First-principles data

crystal	system	theory	remark	result
hydroxylated α-Al2O3(0001), with 15.3 bridging OH per nm²	reaction O-H* + O-TiCl3* → (O)2TiCl2* + HCl (later ligand exchange; following O-H* + TiCl4 → O-TiCl3* + HCl; the grafted Ti is bonded to one O and two OH of the surface), 1.37 nm² cell	RPBE//r²SCAN+rVV10	not checked against measurements	overall reaction energy to separated products, best site found 0.50 eV
the reaction Ni(EtCp)2* → Ni(cyclo[C(CHCH3)CHCHCHCH])(EtCp)* + H* on Ni/Si-terminated NiSi(111) precovered with 1.3 (EtCp) per nm²	1.54 nm² cell	r²SCAN+rVV10//rev-vdW-DF2	this method puts whole depositions too far uphill	reaction energy relative to isolated adsorbed species, without coadsorbate interactions -1.19 eV
reaction Al(N(CH3)2)Cl2* → AlCl2* + N(CH3)2* on Al/Cu-terminated θ-CuAl2(101)	-	optB88-vdW//rev-vdW-DF2	this method puts whole depositions too far uphill	reaction energy relative to isolated adsorbed species, without coadsorbate interactions 0.52 eV
the reaction CHCCHCH(O)CCHC* → CHCCH(O)CHCCH* + C* on Rh(100)	-	RPBE//rev-vdW-DF2	not checked against measurements	reaction energy relative to isolated adsorbed species, without coadsorbate interactions -0.77 eV